DFT results

Ge$_2$PtTi$_6$ (space group P-62m) | r²SCAN | formation energy from the elements -0.67 eV per atom
alpha-sodium monouranate | DD-RSH-CAM | theoretical largest gap near E$_F$ 6.018 eV | theoretical E$_{LUMO}$ − E$_{HOMO}$ 6.018 eV
BiS$_9$SbSi$_3$ (space group P6$_3$) | PET-MAD-S 1.6 (machine-learned potential) | bulk modulus 20 GPa
CsHg2InSe4 (space group I222) | GGA-PBEsol | Voigt–Reuss–Hill shear modulus 8.28 GPa | Young's modulus E in the Hill approximation 21.07 GPa | Voigt-Reuss-Hill Poisson ratio ν$_{VRH}$ 0.273 | speed of sound (longitudinal, polycrystalline) 2.088 km/s | polycrystalline shear wave velocity 1.166 km/s
MgCrO4 (space group C2/m), neutral Mg vacancy (site 2 of 2), 24-atom cell, from the pure elements | HSE | formation energy 9.85 eV
ordered In$_{0.4}$Al$_{0.6}$P$_{0.8}$Sb$_{0.2}$ (space group R3m) | GGA-PBEsol (remark: without LO-TO splitting) | highest phonon wavenumber at q = 0 (without LO–TO splitting) 437 cm-1
AlCdLa$_3$S$_7$ (space group P6$_3$), neutral $\mathrm{V_{S}}$ center (site 1 of 3), 24-atom simulation cell, with respect to the elemental phases | r²SCAN | formation energy 4.42 eV
monoclinic hafnium oxide (space group P2$_1$/c), (100) facet, 10.0 Å slab | LDA (remark: doubtful: it includes the strain energy of another functional's geometry) | surface energy γ 2.02 J/m²
Pt$_7$Sc$_3$Si$_4$ (space group P-1) | r²SCAN | cell parameter a 3.905 angstrom | lattice parameter b 7.766 angstrom | unit-cell edge length c 8.185 angstrom
VNbO4 (space group Cmm2), (100) surface, 9.9 Å film | HISS (remark: doubtful: it includes the strain energy of another functional's geometry) | surface energy γ 1.66 J/m²
La2Au4Ag3, (001) film, about 7 Å thick (on the ordered crystal's own axes) | r²SCAN | theoretical band gap 0.00 eV
AgAl$_8$ (space group I4/mmm), (110) facet, 12.1 Å slab | GGA-PBEsol | surface energy γ 1.09 J/m²